Calculated properties

Sr3ZnTa2O9 in P-3m1 was studied in DFT-r2SCAN, where its net magnetic moment equals 0.0 μB per atom.